Simulation summary

Ag$_{2}$Se$_{3}$STa$_{2}$O$_{14}$ (space group Pm) | MACE-MPA-0+D3(BJ) (machine-learned potential) | volume 14.4 Å³/atom
Ga$_{3}$Cu$_{11}$ (space group Pm), In atom occupying a Ga lattice site (InGa) (site 1 of 2), 1/6 substitution | HSE06 hybrid DFT | substitution energy 0.45 eV
Al$_{4}$Cu$_{5}$(110) slab (space group I4/mmm), thickness t = 22.2 Å | BEEF-vdW (remark: doubtful: it includes the strain energy of another functional's geometry) | surface energy 1.41 J/m2
VKCl$_{6}$ (space group F$\bar{4}$3m), Mo atom occupying a vanadium lattice site (Mo$_\text{V}$), 1/4 substitution | HSE06 hybrid DFT (remark: doubtful) | calculated widest gap near the Fermi level 0.978 eV | calculated gap between filled and empty levels 0.978 eV
W2MoAl8 (space group C2/m), Hg substituting for Al (next to 7 Al and 5 W), 1 in 24 | DFT-LDA (remark: doubtful: the average over energy may be far from the value at the Fermi level itself, and can even change the other way) | density of states within about 0.4 eV of the Fermi level 0.246 states/eV per atom
RhAg$_{2}$Cl$_{6}$ (space group R$\bar{3}$), neutral O at an interstitial site (O$_\text{i}$), 36 atoms per supercell | r2SCAN meta-GGA | density of states within about 0.4 eV of the Fermi level 0.649 states/eV per atom
La$_{2}$SbSe (space group P4/mmm), neutral La-site vacancy (VLa) (next to 2 Sb and 4 Se), 32-atom supercell, referenced to the pure elements | DFT (PBEsol) | defect formation energy 2.99 eV
AuPd$_{2}$Si$_{4}$ (space group R$\bar{3}$m) | PET-OMAD-S (machine-learned potential) | elastic constant C44 26.73 GPa | Poisson's ratio (Hill average) 0.405 | longitudinal speed of sound in a polycrystal 4.825 km/s | transverse speed of sound in a polycrystal 1.929 km/s | elastic Debye temperature 257.6 K
Rh$_{4}$ZrSc$_{5}$ (space group P4/mmm) | DFT-LDA (remark: doubtful: it includes the strain energy of another functional's geometry) | energy of formation -0.82 eV/atom
La2YAlO6 (space group R-3), Lu substituting for Y, 1 in 4 | HSE06@PBE | calculated widest gap near the Fermi level 7.297 eV | calculated gap between filled and empty levels 7.297 eV
RhTi$_{2}$ (space group I4/mmm), Sb atom occupying a Ti lattice site (SbTi), dopant: Sb, 5.56% | r2SCAN meta-GGA | lattice constant a 3.052 Å | lattice constant c 9.922 Å | mean distance from the doped site to its 14 nearest neighbours 2.938 Å | change in volume per atom 1.045 %
CsCl-type TcV, Fe atom occupying a Tc lattice site (Fe$_\text{Tc}$), 1/16 substitution | DFT (PBEsol) | density of states within about 0.4 eV of the Fermi level 0.626 states/eV per atom
CaMgSc4O8 (space group R3m), Ti substituting for Sc (4-fold site), 1 in 16 | HSE06 hybrid DFT | calculated widest gap near the Fermi level 3.611 eV | calculated gap between filled and empty levels 1.749 eV | net spin moment of the cell 1 μB | largest spin moment on one atom 0.870 μB
NbRb$_{2}$O$_{3}$F, (100) film, slab thickness of about 10 Å | vdW-DF3-opt1 | electron affinity 3.42 eV
NiPtTi$_{2}$Ge$_{2}$ (space group Pm), neutral Pt-site vacancy (VPt) (site 2 of 4), 48-atom supercell, referenced to the pure elements | DFT-LDA (remark: doubtful: it includes the strain energy of another functional's geometry) | defect formation energy 3.26 eV
AlCoLa (space group C2/m) | DFT (PBEsol) | volume 19.4 Å³/atom
In4Ga4Se7Te (space group P1), Zn substituting for In (site 1 of 4), 1 in 8 | rVV10 | lattice constant a 3.995 Å | lattice constant b 6.968 Å | lattice constant c 16.81 Å | mean distance from the doped site to its 4 nearest neighbours 2.533 Å | change in volume per atom -1.828 %
SnCa$_{2}$Ba (space group Cmcm) | DFT (PBEsol) | density of states within about 0.2 eV of the Fermi level 0.597 states/eV per atom
VInCd$_{2}$As$_{4}$ (space group I$\bar{4}$), Mo atom occupying a vanadium lattice site (Mo$_\text{V}$), 1/4 substitution | DFT-LDA (remark: doubtful: it includes the strain energy of another functional's geometry) | substitution energy 0.72 eV
SnAg$_{2}$S$_{2}$Se(100) slab (space group Cmc2$_{1}$), thickness t = 6.1 Å | HSE06 hybrid DFT | surface energy 0.14 J/m2
Sn$_{2}$AgRh$_{2}$, (100) film, ≈11-Å-thick layer with the outermost Rh substituted by Ir, indices in the ordered crystal's lattice basis | DFT-LDA | calculated band gap 0.00 eV
CuAgO$_{2}$(010) slab (space group P2$_{1}$/c), thickness t = 8.2 Å | DFT-LDA | work function 6.09 eV
Cs2IrFCl5 (space group I4mm), (100) surface, 10.7 Å film | HSE03 (remark: doubtful: this k-mesh is coarse for a metal) | electron affinity 6.01 eV
Ca$_{5}$SrS$_{6}$(010) slab (space group C2/m), thickness t = 6.0 Å | r2SCAN meta-GGA | calculated smallest direct gap 1.751 eV